Computed values

| Formula | Symmetry | Functional | Result |
|---|---|---|---|
| LuInF₆ | R3̄, rhombohedral | r2SCAN | high-frequency relative permittivity 2.02; lowest optical phonon frequency ω_opt(Γ) 66 1/cm; top of the phonon spectrum at Γ with the LO–TO correction applied 609 1/cm |
| Sc₅Re₂C₇ | Cmmm, orthorhombic | r2SCAN+rVV10 | transport spin polarization (negative if minority spins dominate) 0.0 %; rms Fermi velocity 4.73 10⁵ m/s; ħω_p (minimum over directions) 1.16 eV; ρ_0λ 28.2 10⁻¹⁶ Ω m²; resistivity × electron MFP, best axis 16.9 10⁻¹⁶ Ω m²; resistivity × electron MFP, worst axis 141.0 10⁻¹⁶ Ω m² |
| Mg₂Ti₄C₃O₃ | P3̄m1, trigonal | phonons alone in r2SCAN, at 300 K | electron MFP at 300 K from r²SCAN 10.2 nm |
| CsKSnClF₃ | Pnma, orthorhombic | r2SCAN+rVV10 | mean atomic volume 22.4 A^3/atom |
| double perovskite Sr₂ScTaO₆ | P2₁/c, monoclinic | PBEsol | high-frequency relative permittivity 4.72; lowest optical phonon frequency ω_opt(Γ) 84 1/cm; top of the phonon spectrum at Γ with the LO–TO correction applied 816 1/cm; mean polar phonon frequency 175 1/cm |
| HfCdBi | P4/nmm, tetragonal | r2SCAN | total magnetic moment per atom 0.00 μ_B/atom |
| Ba2SiAs4 | I-42d | G0W0 from r2SCAN | minimum direct band gap E_g (G0W0 on r2SCAN) 1.45 eV; energy difference between the lowest direct and fundamental quasiparticle gaps (G₀W₀, r²SCAN starting point) 0.06 eV |
| magnesium nitride chloride (Mg₂NCl) | R3̄m, rhombohedral | r2SCAN+rVV10 | energy separation to the next band at the valence band maximum 0.00 eV; minimum energy separation to the next conduction band for states near the CBM 2.84 eV; minimum energy spacing between the highest and second-highest valence bands near the band edge 0.00 eV; limited density-of-states mass m_de for electrons 0.27 m_0 |
| Bi2InSe4I | R3m | r2SCAN+rVV10 | total magnetic moment per atom 0.00 μ_B/atom |
| MAX-phase Ti₂AlN | - | r2SCAN | solar absorptance of a flat surface 47 %; −ε_1/ε_2 at 800 nm 0.01; reflectance R at λ = 800 nm 54 %; T_vis (daylight, 10 nm thick film) 25 %; ΔR between polarizations at 800 nm 4 points; plasma frequency anisotropy ω_p,mid/ω_p,max along the principal axes 1 |
| Na₂LiAs | P6₃/mmc, hexagonal | r2SCAN | total magnetic moment per atom 0.00 μ_B/atom |
| AgHg₂AsCl₂ | I4̄2d, tetragonal | r2SCAN | largest principal effective mass of holes 1.63 m_0; energy separation to the next band at the valence band maximum 0.56 eV; minimum energy separation to the next conduction band for states near the CBM 2.62 eV; minimum energy spacing between the highest and second-highest valence bands near the band edge 0.48 eV; magnitude of the exchange splitting of the conduction band edge 0.00 eV; energy separation between the VBM and the opposite-spin valence band edge 0.00 eV |